DFT results

r2SCAN run on [1-10]-axis Σ11 (113) symmetric tilt CSL boundary with manganese solute atoms in body-centred cubic molybdenum, substituted for Mo, areal solute concentration 1.01 atoms/nm² (remark: the functionals differ on the solute's moment) finished: magnetic moment of the Mn solute = 2.44 μB